Calculated properties

MnCsSe2 in I-4m2, tetragonal; PET-OMat-S (machine-learned potential); ΔE_f -0.71 eV per atom
KZnP in P-6m2; PBEsol; ΔE_f -0.44 eV per atom
W2Nb2CN in P3m1; r2SCAN; ΔE_f -0.36 eV per atom
Zr2Pt2GaAl in P-6m2; HSE06 (remark: doubtful: it includes the strain energy of another functional's geometry); ΔE_f -1.07 eV per atom